ordered Sr0.75Ca0.25O (100) in Pm-3m / band alignment in G0W0 (on r2SCAN's bands) (remark: from the mean of two faces 0.6 eV apart) / G0W0 ionization potential of the most stable surface 5.31 eV / EA (G0W0) -0.48 eV
Y3AlO6 (110) in Cmc21 / G0W0@r2SCAN, with the vacuum from r2SCAN / G0W0 ionization potential of the most stable surface 6.79 eV / G0W0 electron affinity of the most stable surface 0.05 eV
Ca3WO6 in P21/c, (001) surface / band alignment in G0W0 (on r2SCAN's bands) (remark: from the mean of two faces 1.0 eV apart; about 0.8 eV more on a face of like energy) / G0W0 ionization potential of the most stable surface 6.98 eV / G0W0 electron affinity of the most stable surface 1.67 eV
LiNH2 (001) in P-421m / band alignment in G0W0 (on r2SCAN's bands) / G0W0 ionization potential of the most stable surface 6.74 eV / EA (G0W0) 0.17 eV
PbY2F8 in C2/m, (110) surface / band alignment in G0W0 (on r2SCAN's bands) (remark: edges about 1.0 eV deeper on a face of like energy) / G0W0 ionization potential of the most stable surface 9.97 eV / G0W0 electron affinity of the most stable surface 0.80 eV
Ba3BeO4 (0001) in R-3c / band alignment in G0W0 (on r2SCAN's bands) (remark: about 1.1 eV less on a face of like energy) / G0W0 ionization potential of the most stable surface 4.74 eV / EA (G0W0) -0.01 eV
BaY2O4 in Pmmn, (100) surface / band alignment in G0W0 (on r2SCAN's bands) / G0W0 ionization potential of the most stable surface 3.99 eV / EA (G0W0) -1.70 eV
Sr3AlO4F (101) in I4/mcm / band alignment in G0W0 (on r2SCAN's bands) / G0W0 ionization potential of the most stable surface 6.92 eV / G0W0 electron affinity of the most stable surface -0.19 eV
RbInW2O8 (010) in P2/c / band alignment in G0W0 (on r2SCAN's bands) / G0W0 ionization potential of the most stable surface 7.88 eV / EA (G0W0) 2.68 eV
Cs2LuMg2ScSe6 in P21/c, (100) surface / band alignment in G0W0 (on r2SCAN's bands) / G0W0 ionization potential of the most stable surface 4.43 eV / EA (G0W0) 0.54 eV
Sc3AlO6 in R-3, (21-34) surface / band alignment in G0W0 (on r2SCAN's bands) / G0W0 ionization potential of the most stable surface 7.60 eV / G0W0 electron affinity of the most stable surface 0.31 eV
pseudowollastonite-type SrSiO3 (10-1) / band alignment in G0W0 (on r2SCAN's bands) / G0W0 ionization potential of the most stable surface 9.19 eV / G0W0 electron affinity of the most stable surface 1.31 eV
RbScTe2O8 (010) in P2/c / band alignment in G0W0 (on r2SCAN's bands) / G0W0 ionization potential of the most stable surface 8.16 eV / EA (G0W0) 4.12 eV
Na2Sr7O8 (0001) in P-3m1 / band alignment in G0W0 (on r2SCAN's bands) / G0W0 ionization potential of the most stable surface 3.97 eV / EA (G0W0) -1.74 eV
LaAcN2 (10-1) in Cm / band alignment in G0W0 (on r2SCAN's bands) / G0W0 ionization potential of the most stable surface 3.07 eV / EA (G0W0) 1.60 eV
HgOS (100) in P21 / band alignment in G0W0 (on r2SCAN's bands) (remark: a learned potential puts a cut that couldn't be used 0.21 J/m² lower; the crystal distorts in a learned potential) / G0W0 ionization potential of the most stable surface 7.43 eV / EA (G0W0) 5.24 eV